Computed values

Fe2PtNi (space group Pmmm), (110) surface, 8.5 Å film by DFT (PBEsol) → specific surface energy 2.23 J/m2
cubic ZnTe (110) surface, 10.6 Å thin film by CHGNet 0.3.0 (machine-learned potential) → specific surface energy 0.09 J/m2 [experiment: surface energy = 0.56 J/m² ((110) face, fracture energy, fracture experiments)]
trigonal ZnMgO$_2$ (11-20) surface (space group P3m1, trigonal), 9.8 Å thin film by optB86b-vdW (remark: doubtful: it includes the strain energy of another functional's geometry) → specific surface energy 1.40 J/m2
rhombohedral SnCdP$_2$ (11-20) surface (space group R3m, rhombohedral), 4.2 Å thin film by DFT (PBE) → specific surface energy 0.37 J/m2